DFT results

crystal	space group	system	functional	remark	result
Ba2AgSb	Fm-3m	-	optB88-vdW	-	lowest ω_opt(Γ) (< 0 if imaginary) 63.96 cm^-1
sodium bismuth sulfide	R-3m	pressurized to 4.5 GPa	DFT (PBEsol)	-	lowest ω_opt(Γ) (< 0 if imaginary) 107.9 cm^-1; average high-frequency dielectric constant 8.918
As	-	sheet	r2SCAN meta-GGA	-	lowest ω_opt(Γ) (< 0 if imaginary) 246.8 cm^-1
palladium diphosphide	C2/c	(001) biaxial strain, ε = +1.5%	DFT (PBEsol)	-	lowest ω_opt(Γ) (< 0 if imaginary) 122.5 cm^-1
Co8NbTa3	R3m	-	PET-OMat-S (machine-learned potential)	-	lowest ω_opt(Γ) (< 0 if imaginary) 15.10 cm^-1
WZ gallium(III) arsenide	-	-	CHGNet 0.3.0 (machine-learned potential)	-	lowest ω_opt(Γ) (< 0 if imaginary) 23.89 cm^-1
CrNb3C2N2	P-6m2	-	MACE-MPA-0 (machine-learned potential)	not the ground state	lowest ω_opt(Γ) (< 0 if imaginary) -80.39 cm^-1
GaAlPSb	R3m	+2% biaxial strain in the (0001) plane	DFT (PBE)	-	lowest ω_opt(Γ) (< 0 if imaginary) 70.39 cm^-1
hcp yttrium	-	-	r2SCAN meta-GGA	-	lowest ω_opt(Γ) (< 0 if imaginary) 87.13 cm^-1
Ag10LaNa	P6/mmm	-	PET-OMat-S (machine-learned potential)	-	lowest ω_opt(Γ) (< 0 if imaginary) 32.16 cm^-1
LuRh3C	Pm-3m	-	DFT (PBEsol)	-	lowest ω_opt(Γ) (< 0 if imaginary) 117.9 cm^-1
Li3Pt	Fm-3m	-	DFT (PBEsol)	-	lowest ω_opt(Γ) (< 0 if imaginary) 205.6 cm^-1
PbCdSSe	R3m	-	vdW-DF-C09	-	lowest ω_opt(Γ) (< 0 if imaginary) 69.63 cm^-1
zinc-blende silver(I) iodide	-	(001) biaxial strain, ε = +3%	DFT (PBE)	-	lowest ω_opt(Γ) (< 0 if imaginary) 81.56 cm^-1
Sn3ZnO4	Pmm2	-	PBE+D3(BJ)	-	lowest ω_opt(Γ) (< 0 if imaginary) 59.12 cm^-1; average high-frequency dielectric constant 7.298; zero-frequency electronic refractive index (directional average) 2.701
Y2ScAlO6	P-6m2	at 9 GPa	DFT (PBEsol)	-	lowest ω_opt(Γ) (< 0 if imaginary) 103.8 cm^-1; average high-frequency dielectric constant 4.090; zero-frequency electronic refractive index (directional average) 2.022; birefringence n∥ − n⊥ relative to the optic axis -0.023
Mo2S3Se	P3m1	shear strain of +1.2% between the [11-20] and [0001] directions	PET-OMAD-S+D3(BJ) (machine-learned potential)	-	lowest ω_opt(Γ) (< 0 if imaginary) 37.26 cm^-1
MoNbS4	Cm	-	GFN1-xTB (tight binding)	doubtful: it relaxed to a cell whose proportions differ from the given one's by over 8%	lowest ω_opt(Γ) (< 0 if imaginary) 112.6 cm^-1
wurtzite indium(III) nitride	-	(0001) biaxial strain, ε = +1.5%	DFT (PBEsol)	-	lowest ω_opt(Γ) (< 0 if imaginary) 86.83 cm^-1
cubic rubidium selenide	-	-	DFT (PBE)	-	lowest ω_opt(Γ) (< 0 if imaginary) 74.66 cm^-1; average high-frequency dielectric constant 3.335; zero-frequency electronic refractive index (directional average) 1.826; birefringence n∥ − n⊥ relative to the optic axis 0.000
wurtzite CdS	P63mc	+4.5% shear strain between [11-20] and [0001]	DFT (PBE)	-	lowest ω_opt(Γ) (< 0 if imaginary) 43.72 cm^-1
antifluorite lithium sulphide	Fm-3m	(001) biaxial strain, ε = +2%	AM05	-	lowest ω_opt(Γ) (< 0 if imaginary) 303.3 cm^-1; average high-frequency dielectric constant 3.850; zero-frequency electronic refractive index (directional average) 1.962; birefringence n∥ − n⊥ relative to the optic axis -0.006
CHf2N2Nb	Imm2	-	PET-MAD-S 1.6 (machine-learned potential)	-	lowest ω_opt(Γ) (< 0 if imaginary) 118.0 cm^-1
AsGaInP	R3m	ε_biax = +1% in the (0001) plane, all other strains zero	DFT (PBE)	-	lowest ω_opt(Γ) (< 0 if imaginary) 56.94 cm^-1